| compound | space group | method | result |
|---|---|---|---|
| ErCuW2O8 | P-1, no. 2 | r²SCAN | nearest neighbours (W–O) 1.78 Å; nearest neighbours (Cu–O) 1.83 Å; nearest neighbours (Er–O) 2.24 Å |
| LaRh2In2 | P4/nmm, no. 129 | r²SCAN | nearest neighbours (Rh–In) 2.59 Å; nearest neighbours (La–Rh) 3.34 Å |